{"formula": "InGaZnO₄ (amorphous)", "case": "O atom (of a hydroxyl; neighbours Ga at 1.93 Å (which has 4 O), Ga at 1.95 Å (5 O); H at 0.978 Å; 0.98 Å from the defect) at interstitial H (charge +1; as a hydroxyl; nearest metals Ga at 2.4 Å, Ga at 2.5 Å, Zn at 2.7 Å, Ga at 3.0 Å and Ga at 3.1 Å)", "xc": "HSE06 on r2SCAN geometries", "remark": "such values missed their lab check; a learned potential made the glass", "¹⁷O quadrupolar coupling constant C_Q [MHz]": 6.50, "EFG tensor asymmetry": 0.77}